We ran MACE-MPA-0 (machine-learned potential) on the W-Ir-Ni compound W2IrNi (Pmm2) and found that its frequency of the lowest Γ-point optical mode (negative values denote imaginary frequencies) is 69.39 cm⁻¹. When CdHgSTe (Pmm2) is calculated with PET-OMAD-S (machine-learned potential) (remark: without LO-TO splitting), the highest Γ-point phonon frequency is 259 cm⁻¹. We ran r2SCAN on monoclinic HfO2 (P21/c) and found that its computed E_g is 4.59 eV. Measurements on HfO2 (P21/c) find a band gap of 5.7 eV (monoclinic). We ran PBEsol on Ge1 Hf2 N1 (P63/mmc) (-2.4% biaxial strain in the (0001) plane) and found that its computed E_g is 0.00 eV. We ran PET-OMat-S (machine-learned potential) on the Ca-Bi compound Ca2Bi3 (Immm) and found that its frequency of the lowest Γ-point optical mode (negative values denote imaginary frequencies) is 28.18 cm⁻¹. When K2NaInF6 (potassium sodium indium fluoride) (I4/m) (on the lattice of Rb2NaInF6) is calculated with SevenNet-l3i5 (machine-learned potential), the frequency of the lowest Γ-point optical mode (negative values denote imaginary frequencies) is -50.77 cm⁻¹. We ran LDA on Bi1 In2 O6 Sb1 (R3) and found that its bulk modulus K is 92 GPa. When the Pd-Au-In compound PdAu2In (P4/mmm) is calculated with MS0, the enthalpy of formation is -0.33 eV atom⁻¹.